DFT results

Within HSE06, w-AlN with 16.7% In on the cation sublattice, ordered as complete columns parallel to c (variable-cell relaxation to zero stress, Al40In8N48 supercell) is found to have a piezoelectrically stiffened longitudinal sound velocity along the c axis of 9.60 km/s.